[DFT-PBEsol] molybdenum [Im-3m], Mo-site Sb impurity at the edge dislocation (b = 1/2⟨111⟩), Burgers vector 1/2⟨111⟩, line along ⟨112⟩, glide plane (110), one defect per 7.7 Å of line: dNN(Sb) at the dislocation core = 2.73 Å, Löwdin charge on Sb at the dislocation core = -0.03 e, core-centre distance of the minimum-energy site = 1.8 Å, excess Voronoi cell volume at its preferred segregation site in the solute-free core = 15.5 %
[DFT-r2SCAN] germanium [Fd-3m], Ge-site Sb at a perfect (undissociated) screw dislocation, Burgers vector 1/2⟨110⟩, line along ⟨110⟩, core structure: glide set, reconstructed with a double period, one defect per 16.1 Å of line: distance between Sb and its closest neighboring atom at the core, charge +1 = 2.61 Å, Löwdin charge on Sb at the dislocation core in charge state +1 = 0.32 e, distance of the lowest-energy site from the dislocation core centre, charge state +1 = 1.0 Å, percentage excess in Voronoi volume, in the pristine core, at its preferred site in charge state +1 = 5.5 %
[DFT-r2SCAN] extra Sb atom in fluorosilicate glass (SiOF) with 7% F, charge +3, mean over cells' lowest sites (remark: this method missed its lab check; the glass is a bond-switching model): d_min(Sb–X), X = any neighbouring atom = 1.90 Å